Calculated properties

When (100) cleavage through a layer of interstitial H in Ir (Fm-3m) (13.54 H atoms/nm² (1 per primitive in-plane cell), charge-neutral supercell, cleaved between atomic layers 1.92 Å apart) is calculated with r²SCAN (remark: not checked against measurements), the relaxed cleavage energy (sum over both faces) is 2.30 J/m2.
When gaseous SbCl2(NHtBu) (name: (tert-butylamido)dichloroantimony) is calculated with ωB97M-V//ωB97X-D3(BJ) (remark: not checked against measurements; the ion is at best metastable), the adiabatic ionisation potential (AIP) is 8.38 eV.
When the vacancy-Al pair (v_O–Al_Hf) in HfO2 (Pca2_1) (charge 0, spin 1/2, on the O site with 4 Hf at a mean 2.18 Å, about C1 symmetry, nucleus: Hf with 6 O at 2.03 to 2.22 Å, 3.5 Å from the atom with the most spin) is calculated with DD-PBE0 on HSE06 geometries (remark: hardly checked against measurements for such a metal; the electron may be partly the host's own; the orbital term is left out, and may be large; the isotropic part lacks core polarization), the ¹⁷⁷Hf isotropic hyperfine parameter a_iso is 110 MHz and the ¹⁷⁷Hf anisotropic hyperfine parameter b (A∥ = a + 2b) is 11.7 MHz.
We ran LAK on r²SCAN geometries on an In atom (bonded to 4 O and 1 H; to 5 O without the defect; 2.18 Å from the defect) at an O vacancy holding two H (charge +2; as one H on metal and a hydroxyl; the missing O was bonded to 2 In and 1 Zn; nearest metals Zn at 1.8 Å, In at 2.2 Å, In at 2.5 Å, In at 3.4 Å and In at 3.4 Å) in amorphous InZnO_x (In/Zn = 5/1) (remark: such values missed their lab check, which had only other elements; a learned potential made the glass) and found that its indium-115 quadrupolar coupling C_Q is -249 MHz.
We ran rev-vdW-DF2 on CH3CH(CH2)CH3 adsorbed on Al-terminated θ-CuAl2(001) precovered with 2.7 (Cp) per nm² (slab cell with a surface area of 1.83 nm²) (remark: the layer rearranges into a higher form than its reference, and a lower one may exist) and found that its shortest interfacial C–Al bond, adsorbate C to surface Al is 2.03 Å and its r_max(C–C), adsorbate-internal bonds is 1.54 Å.
We ran r²SCAN+rVV10//rev-vdW-DF2 on the reaction Rh(MeCp)(chd)* → Rh(MeCp)* + chd* on Rh(111) precovered with 5.7 NH per nm² (1.57 nm² cell, chd: 1,3-cyclohexadiene) (remark: the same calculation in rev-vdW-DF2 missed its lab check on clean surfaces' barriers; DFT didn't follow the whole path; the slab's lower magnetic state isn't used; it binds differently on the clean surface; the clean surface's value is doubtful) and found that its ΔΔE_TS (covered − clean, each vs. gas phase) is 1.16 eV.
When the F-Mo pair (F_i–Mo_In) in bixbyite In2O3 (charge 0, spin 1, on the In site with 6 O at a mean 2.19 Å, about C1 symmetry, nucleus: In with 6 O at 2.13 to 2.22 Å, 3.35 Å from the atom with the most spin) is calculated with HSE (remark: rough, as it's sensitive to the k-mesh; the isotropic part lacks core polarization), the A_iso(¹¹⁵In) is 81.1 MHz and the b(¹¹⁵In) (A∥ = a + 2b) is 1.18 MHz.
We ran r²SCAN+rVV10 on rev-vdW-DF2 geometries on an ordered monolayer of the phosphonic acid C11H26NO3P (R-PO(OH)2 → RPO3H* + H*, R = 11-aminoundecyl, H* on a surface anion) on bare (10-10) surface of AlN (molecular coverage 2.59 nm⁻², 2 per periodic cell) (remark: this kind of calculation missed its lab check; such changes were mostly too negative; protons moved, so the layer isn't quite the equation's product) and found that its coating-induced vacuum level shift without band bending is 0.94 eV.
We ran HISS on F on O's site in amorphous Ga-Zn oxide (Ga:Zn = 5:1) (at an O site originally bonded to Ga at 1.80 Å, Ga at 1.83 Å, Zn at 2.03 Å) (remark: a learned potential made the glass; not checked against measurements; one site in one model) and found that its Fermi level, counted upwards from the conduction band minimum, at which the ion takes two electrons and parts into a neutral O vacancy and a distant ion (charge +1) is -0.43 eV.
When heavily titanium-doped β-Ga2O3 (C2/m) with dopants occupying 8.33% of the gallium sites (3.2×10²¹ atoms/cm³) (neutral impurity under periodic boundary conditions, site surrounded by 6 O, cell held at the undoped r2SCAN lattice, without spin-orbit coupling) is calculated with LAK on r²SCAN geometries (remark: not checked against measurements), the theoretical band center of the majority-spin Ti d states within the gap relative to E_VBM is 3.49 eV, the theoretical lower edge of the majority-spin in-gap Ti d band relative to the VBM is 3.39 eV, the theoretical maximum energy of the majority-spin Ti d-derived gap states above the VBM is 3.56 eV, the percent occupancy of the majority-spin Ti d level in the forbidden gap is 100 % and the Ti contribution to the Ti d level within the band gap, majority-spin channel is 89 %.
When hydrogen interstitial (H_i) in amorphous In-Si oxide with In:Si = 14:1 (realization no. 2 of the 152-atom cell, electron chemical potential at the CBM, atomic reference ½H2) is calculated with HSE06 (relaxed in HSE06) (remark: a learned potential made the glass; the activation energy is too high, to judge by measurements on In-Ga-Zn oxides), the formation plus migration energy for long-range diffusion, from the lowest-energy site, charge state +1 is -0.16 eV.
When the band of the O-H stretch of weakly hydrogen-bonded OH bonded to Si (the lower in wavenumber of 2 such; 2 modes per cell) at the reacting site before the step O-H* + Mo(NtBu)2(NMe2)2 → O-Mo(NtBu)2(NMe2)* + HNMe2 on (101) surface of α-cristobalite SiO2 with 4.9 Q³ silanols/nm² (1.6 nm² per periodic cell) is calculated with rev-vdW-DF2 (remark: such values missed their lab check in r2SCAN+rVV10), the intensity-weighted average harmonic wavenumber is 3539 cm-1.
We ran r²SCAN molecular dynamics on one impact of a neutral 25 eV Ar atom on β-Si3N4(0001) with 6.0 NH2 and 6.0 NH per nm² (incident along the normal, aimed at a point 0.1 Å from the highest Si atom, on a line that passes 0.52 Å from H 0.9 Å above the top and 0.98 Å from N at the top, slab at 0 K) (remark: one trajectory, not a mean) and found that its maximum depth d_max of Ar below the topmost host atom (negative above it) is 0.12 Å, its projectile–H distance of closest approach is 1.41 Å, its projectile–N distance of closest approach is 1.98 Å, its projectile–Si distance of closest approach is 1.88 Å, its maximum recoil energy of any Si target atom is 1.28 eV and its maximum recoil energy of any N target atom is 4.52 eV.
When aqueous H2O2 with HCl oxidizing the Ge-Ge bond of the germanium model cluster Ge(OH)3-GeH3 (nonconcerted oxidation, 3 additional explicit H₂O, 1 M preformed etchant complex) is calculated with ωB97M-V/SMD//B3LYP-D4 (remark: this method missed its lab check; the change with temperature is unreliable; a lower path may exist; ωB97M-V's barriers for Ge and SiGe are far above those from measured etch rates), the largest free energy barrier at 80 °C measured from the reactants or any preceding minimum is 120.1 kJ mol⁻¹ and the log10 of the Eyring rate constant per bond (s⁻¹) at 80 °C and 1 M preassociated etchant is -4.9.
We ran HSE06 ΔSCF on r²SCAN+rVV10 geometries on an O atom (bonded to C; one of 2 alike) of intact adsorbed CoCp(CO)2 on bare GaAs(110) (coverage 0.74 per nm²) (remark: not checked against measurements; less sure, as electrons probably drifted into a level that the hole pulls down) and found that its core-level O 1s binding-energy shift (relative to O bonded to C in gaseous CoCp(CO)2) is -0.36 eV.
We ran ωB97M-V/SMD//B3LYP-D4 on In-N bond breaking by F⁻(aq) in InN modeled as an InF2(H2O)-NHIn(OH)2(H2O) cluster (plus 3 explicit H2O, etchant conc. 1 M, route beginning with attachment of the incoming group to the metal) (remark: this method missed its lab check; the metal has fewer neighbors than in many solids, so may react far more easily than its film; the metal may hold too few waters; ωB97M-V's barriers on metals are below measured ones; forms with a further bridge, which can be much lower, were left out) and found that its largest free energy barrier at 25 °C measured from the reactants or any preceding minimum is 76.7 kJ mol⁻¹ and its base-10 logarithm of the per-bond Eyring rate in s⁻¹ at 25 °C and an etchant concentration of 1 mol L⁻¹ is -0.6.
When a vanadium-for-Ge substitution in α-quartz GeO2 (P3_121) is calculated with DD-RSH-CAM (remark: this method missed its lab check), the most positive stable charge is 1 e and the lowest stable charge state q is -1 e.
When the Ga-Ga pair (Ga_Zr–Ga_Zr) in monoclinic ZrO2 (P2_1/c) (charge -1, spin 1/2, about C1 symmetry, nucleus: Zr with 7 O at 2.03 to 2.29 Å, 2.2 Å from the atom with the most spin) is calculated with r²SCAN on HSE06 geometries (remark: this charge is never the stable one; the isotropic part lacks core polarization; in a test radical the isotropic part was over 25% off the all-electron value), the ⁹¹Zr dipolar hyperfine term T (A∥ = a_iso + 2T) is -1.26 MHz.
When a wurtzite-phase AlN (0001) layer between two grounded O-terminated RuO2 (101) contacts (8 cation planes thick, rutile RuO2 strained to fit the film, single domain, polarized from bottom to top, with one N moved from the film's outermost layer into the electrode at the top interface, one per 50 Å², neutral cell, planes counted from the interface that the polarization points away from) is calculated with r²SCAN+rVV10 (remark: not checked against measurements; an electrode reconstructed), the electronic density of states D(EF) in cation layer 1 is 0.0087 per eV per cation, the electronic density of states D(EF) in cation layer 2 is 0.00076 per eV per cation, the electronic density of states D(EF) in cation layer 3 is 8.7e-05 per eV per cation, the electronic density of states D(EF) in cation layer 4 is 1.9e-05 per eV per cation, the electronic density of states D(EF) in cation layer 5 is 5.2e-05 per eV per cation and the electronic density of states D(EF) in cation layer 6 is 0.00052 per eV per cation.
When the gas-phase reaction Hf(N(CH3)2)4 + C6H5OH → Hf(OC6H5)(N(CH3)2)3 + HN(CH3)2 (second reactant: a molecular model of a phenolic hydroxyl; surface modeled: an oxidised carbon mask, or a resist) is calculated with PBE0-D3(BJ)//ωB97X-D3(BJ) (remark: not checked against measurements), the ΔHr(T = 298 K) is -77.1 kJ mol⁻¹.
We ran HSE on N_Si–H complex near the SiO2/Si(001) interface (model 3) (0.8 Å into the a-SiO2 from interface 1) (remark: one site in one model; this method missed its lab check) and found that its isotropic hyperfine coupling constant A_iso of the 29Si nucleus with the most spin density, charge state -1 is -335.5 MHz.
When a C atom (bonded to H, C and N, and to Ta of the surface; one of 2 alike) of intact adsorbed pyrrole on distorted cubic TaN(100) without adsorbates (adsorbate coverage of 0.65 per nm²) is calculated with r²SCAN+rVV10 (remark: the thin slab distorts; the surface is metastable, as it has a lower form), the C–H bond length is 1.10 Å, the r(C-C) is 1.48 Å, the C–N bond length is 1.55 Å, the C(adsorbate)-Ta(surface) bond distance is 2.29 Å and the height h above the top non-H atom of the adsorbate-free slab is 1.5 Å.
When the reaction Te(C2H5)2(g) → TeC2H5* + C2H5* (dissociative adsorption; TeC2H5 goes to the In atom and C2H5 to the P atom) at two bonded surface atoms (bare In and bare P) on pristine (110) facet of InP (A_cell = 1.47 nm²) is calculated with transition-state theory on HSE06-D3(BJ)//r²SCAN+rVV10 (remark: r2SCAN+rVV10 missed its lab check on barriers), the base-10 logarithm of the forward reaction rate constant (s⁻¹) from the adsorbed complex at 400 °C is -1.3, the base-10 logarithm of the forward reaction rate constant (s⁻¹) from the adsorbed complex at 550 °C is 1.5 and the base-10 logarithm of the forward reaction rate constant (s⁻¹) from the adsorbed complex at 700 °C is 3.5.
We ran LAK on r²SCAN geometries on a Ga atom (bonded to 5 O; 2.78 Å from the defect) at interstitial H (charge +1; as a hydroxyl; nearest metals Ga at 2.5 Å, In at 2.7 Å, In at 2.7 Å, Ga at 2.8 Å and In at 3.1 Å) in amorphous InGaO_x (In/Ga = 1/1) (remark: such values missed their lab check; a learned potential made the glass) and found that its ⁷¹Ga C_Q is -21.0 MHz.
When a Ge-centred dangling bond with Si₂Ge back-bonds near the SiO2/Si0.5Ge0.5(001) interface with Si0.5Ge0.5 at its own relaxed lattice constant (0.5 Å into the Si0.5Ge0.5 from interface 2, total charge +1, reaction: Ge-H + H on an anion → bare Ge + H2) is calculated with HSE06 + transition-state theory with a kT/h prefactor (remark: one path at one site in one model; this method missed its lab check), the log10 of the ZPE-corrected forward rate constant in s⁻¹ at 125 °C is 6.6, the log10 of the ZPE-corrected forward rate constant in s⁻¹ at 400 °C is 9.4, the log10 kr (s⁻¹, ZPE-corrected, T = 125 °C) is 9.0 and the log10 kr (s⁻¹, ZPE-corrected, T = 400 °C) is 10.8.
We ran LAK + Boltzmann transport with a constant mean free path on La5Cu4As4O4Cl2 (I4/mmm) (cell and coordinates from the r²SCAN meta-GGA) (remark: not checked against measurements) and found that its three-axis-averaged transverse orbital Δρ/ρ(0) at Bℓ = 100 T nm (ℓ the mean free path) is 6.0 %, its three-axis-averaged transverse orbital Δρ/ρ(0) at Bℓ = 1000 T nm (ℓ the mean free path) is 180 %, its longitudinal Lorentz-force magnetoresistance Δρ/ρ0 (three-axis mean, B × mean free path = 100 T nm) is 4.8 % and its longitudinal Lorentz-force magnetoresistance Δρ/ρ0 (three-axis mean, B × mean free path = 1000 T nm) is 28 %.
We ran one-shot HSE06 on r²SCAN+rVV10 orbitals and geometries on the 7-cation-layer α-Al2O3(0001) slab (corundum, R-3c) in vacuum (Miller-indexed on a 4.8 × 4.8 × 13.0 Å cell, 2×2 surface supercell, no adsorbates, 1 In replacing Al per 78 Å² cell in the outermost cation layer) (remark: not checked against measurements; the k-mesh can miss a band edge) and found that its ionization energy of the surface near the dopants is 6.80 eV, its ionisation energy of the far face is 7.31 eV, its E_vac − E_CBM at the surface near the dopants is 2.55 eV, its EA (far face) is 3.07 eV and its theoretical band gap Eg (counting any surface states) is 4.25 eV.
When the reaction SiH3Cl* → SiH3* + Cl* on Si-terminated IrSi(011) (axes b < a < c) precovered with 7.6 Si per nm² (1.57 nm² cell) is calculated with RPBE//rev-vdW-DF2 (remark: the surface itself rearranges), the reverse activation energy relative to the separately adsorbed products is 1.64 eV.
When the aqueous cleavage of the Si-N bond of SiF2-NH in the ring SiF2NH(SiH2NH)3 (a cluster model of silicon nitride) by HF with H3O⁺ (3 further explicit waters, etchant at 1 mol/L, its parts already together, associative path) is calculated with ωB97M-V/SMD//B3LYP-D4 (remark: this method missed its lab check; in ωB97M-V/SMD it lies below a neighboring minimum, so is no barrier from that side), the ΔG‡(TS2, H transfer) measured from the separated reactants at 25 °C is -8.7 kJ mol⁻¹.
When Si3Ge:N (P-4m2, [N] = 2.5×10²⁰ cm⁻³, 2.08% of Ge sites) (ordered alloy, neutral dopant supercell, cell not relaxed after doping (undoped r2SCAN lattice), m site, no spin-orbit) is calculated with TASK on r²SCAN geometries (remark: not checked against measurements; another form is close in energy, and other methods may prefer it), the proportion of the CBM wavefunction residing on N is 2.1 % and the conduction band edge spin splitting (minority minus majority) is -0.102 eV.
When an O atom (bonded to 2 In and 2 Zn; 3.90 Å from the defect) at an O vacancy (charge 0; the missing O was bonded to 3 In and 1 Zn; nearest metals In at 1.8 Å, In at 2.0 Å, Zn at 2.5 Å, In at 2.7 Å and In at 3.5 Å) in amorphous InZnO_x (In/Zn = 1/3) is calculated with HSE06 on r²SCAN geometries (remark: such values missed their lab check; a learned potential made the glass; it may ionize in a larger cell; the sign means little, as η is near 1), the electric quadrupole coupling constant C_Q of the O-17 nucleus is 2.78 MHz.
When Co substituting for Si at the Σ5 (210)[001] symmetric tilt grain boundary in fluorite NiSi2 (substituting for Si 0.2 Å from the boundary plane, one solute atom per 1.30 nm²) is calculated with r²SCAN (remark: not checked against measurements), the E_seg relative to a substitutional site in bulk NiSi2 (negative if bound) is -0.45 eV.